First-principles data

HSE06 run on O vacancy in the vicinity of the a-SiO2/a-Al2O3 interface, distance to interface 1 = 2.6 Å, in a-Al2O3, Al coordination number 3 (remark: one site in one model; this method missed its lab check) finished: defect level (+1/0) above E_V of a-Al2O3 = 3.88 eV, thermodynamic transition level (+1/0), energy below the conduction band minimum of amorphous Al2O3 = 1.55 eV, defect level (+1/0) above E_V of a-SiO2 = 4.40 eV, thermodynamic transition level (+1/0), energy below the conduction band minimum of amorphous SiO2 = 3.07 eV